Simulation summary

A Re_Ru center in RuTi [No. 221] (chemical potentials bounded by the elemental phases or spontaneous vacancy formation, competing compounds not considered) was studied in optB86b-vdW on r2SCAN geometries (remark: not checked against measurements), where its solution energy (Ru-rich, Re from bulk Re) equals 0.41 eV and its solution energy (Ti-rich, Re from bulk Re) equals -1.12 eV.